r2SCAN predicts that CsOs12Si10Sb2 in P4/mmm has a net magnetic moment of 0.00 μB/atom. r2SCAN gives ReAu3AlSi (rhenium gold aluminum silicide) in P4/nmm, #129 a net magnetic moment of 0.00 μB/atom. PBEsol predicts that TiTa2N3 (titanium tantalum nitride) in P-62m, #189 has a net magnetic moment of 0.00 μB/atom. PBEsol gives Pb3HgRu4O14 (lead mercury ruthenium oxide) in R-3m, #166 (remark: the magnetic order is undecided) a net magnetic moment of 0.04 μB/atom.